Compound, Space group, Case, Method, Remark, Result
Ti-Rh compound TiRh5, "Cmmm, No. 65", "(100) surface, slab thickness = 7.6 Å", WC, -, D(E) averaged from about 0.2 eV below to about 0.2 eV above EF 1.355 states/eV per atom
NbZr3C2N2, "R-3m, No. 166", "(11-20) surface, slab thickness = 4.8 Å", r2SCAN+SOC, doubtful: it includes the strain energy of another functional's geometry, surface energy σ 3.2 J m-2